| Crystal | Space group | Case | Method | Result |
|---|---|---|---|---|
| Ti2TaMoSi4 | Pmm2 | neutral Mo vacancy, 32-atom cell | HSE06 | DOS near E_F (about ±0.4 eV) 0.358 states/eV per atom |
| FrCdCl₃ | No. 221 | neutral Cd vacancy, relative to the pure elements, supercell of 40 atoms | r²SCAN+D3(BJ) | E_form 5.62 eV |
| CaAuAlGe | No. 160 | - | PBEsol | DOS near E_F (about ±0.4 eV) 0.309 states/eV per atom |
| Ca₂AgIn₈ | No. 123 | - | LDA | DOS near E_F (about ±0.4 eV) 0.440 states/eV per atom |